compound  symmetry  case  theory  result  measured
Ca₂TiGeN₄  I4̄, no. 82  -1% biaxial strain parallel to (001)  DFT-PBEsol  a-axis length 5.320 angstrom; lattice parameter c 7.766 angstrom; density 3.879 g/cm3; average nearest-neighbour interatomic distance 2.006 angstrom; shortest Ti nearest-neighbour distance 1.913 angstrom; longest Ti bond length in the first coordination shell 1.913 angstrom  -
CoFe  R3̄m, no. 166  -  DFT-PBEsol  a-axis length 2.489 angstrom; lattice parameter c 12.08 angstrom; density 8.820 g/cm3; average nearest-neighbour interatomic distance 2.474 angstrom; shortest Co nearest-neighbour distance 2.474 angstrom; longest Co bond length in the first coordination shell 2.489 angstrom  CoFe (phase not stated): density = 8031 kg/m³
LiMnF₃  R3̄, no. 148  -  DFT-r2SCAN  a-axis length 5.222 angstrom; lattice parameter c 13.89 angstrom; density 3.610 g/cm3; average nearest-neighbour interatomic distance 1.993 angstrom; shortest Li nearest-neighbour distance 1.975 angstrom; longest Li bond length in the first coordination shell 2.119 angstrom  -
Ga₃AlP₃As  Cm, no. 8  +1% biaxial strain parallel to (001)  DFT-PBE  a-axis length 13.18 angstrom; unit-cell edge length b 3.974 angstrom; lattice parameter c 6.775 angstrom; density 3.846 g/cm3; average nearest-neighbour interatomic distance 2.401 angstrom; shortest P nearest-neighbour distance 2.374 angstrom  -
TlInNP  R3m, no. 160  -  DFT-PBEsol  a-axis length 3.843 angstrom; lattice parameter c 19.58 angstrom; density 7.244 g/cm3; average nearest-neighbour interatomic distance 2.324 angstrom; shortest P nearest-neighbour distance 2.509 angstrom; longest P bond length in the first coordination shell 2.561 angstrom  -
CsBa  C2/m, no. 12  -  DFT-PBEsol  a-axis length 9.433 angstrom; unit-cell edge length b 28.37 angstrom; lattice parameter c 4.581 angstrom; density 2.929 g/cm3; average nearest-neighbour interatomic distance 4.480 angstrom; β (conventional cell) 90.02 °  -
Ga₂AlP₂N  P3m1, no. 156  -1.5% biaxial strain parallel to (112̄0)  DFT-PBEsol  a-axis length 3.613 angstrom; lattice parameter c 8.772 angstrom; density 4.006 g/cm3; average nearest-neighbour interatomic distance 2.112 angstrom; shortest N nearest-neighbour distance 1.872 angstrom; longest N bond length in the first coordination shell 1.872 angstrom  -
rutile FeF₂  P4₂/mnm, no. 136  +1% biaxial strain parallel to (001)  DFT-r2SCAN  a-axis length 4.693 angstrom; lattice parameter c 3.295 angstrom; density 4.293 g/cm3; shortest Fe nearest-neighbour distance 1.986 angstrom; longest Fe bond length in the first coordination shell 2.120 angstrom; strain perpendicular to the (001) plane -1.042 %  unstrained FeF2 (rutile, P42/mnm): a = 4.7, c = 3.3 Å, density = 4.28 g/cm³
Ba₃Fe₂Ge₄O₁₄  C2, no. 5  -  PBE+U  a-axis length 15.17 angstrom; unit-cell edge length b 8.371 angstrom; lattice parameter c 5.380 angstrom; β (conventional cell) 91.90 °  -
Mn₃NiCu₂Al₆  P2/m, no. 10  at 1.5 gigapascals  DFT-PBE  a-axis length 7.157 angstrom; unit-cell edge length b 2.789 angstrom; lattice parameter c 8.380 angstrom; density 5.525 g/cm3; average nearest-neighbour interatomic distance 2.548 angstrom; shortest Cu nearest-neighbour distance 2.573 angstrom  -
Si2As2O  Cmc21  -1.5% biaxial strain in the (100) plane  DFT-PBEsol  a-axis length 10.44 angstrom; unit-cell edge length b 6.217 angstrom; lattice parameter c 5.927 angstrom; density 3.834 g/cm3; average nearest-neighbour interatomic distance 1.945 angstrom; shortest O nearest-neighbour distance 1.674 angstrom  -
Al₂InN₃  P3̄m1, no. 164  -  DFT-PBE  a-axis length 3.027 angstrom; lattice parameter c 7.519 angstrom; density 5.867 g/cm3; average nearest-neighbour interatomic distance 2.112 angstrom; shortest Al nearest-neighbour distance 2.070 angstrom; longest Al bond length in the first coordination shell 2.102 angstrom  -